With AM05, we obtain for ordered In0.8Ga0.2As0.8Sb0.2(100) in Imm2 (d_slab = 8.6 Å) a VBM depth below vacuum of 4.55 eV. Calculations on a (100) surface slab of SrTeO4 (thickness ≈ 8 Å) with GGA-PBEsol yield a VBM depth below vacuum of 6.53 eV.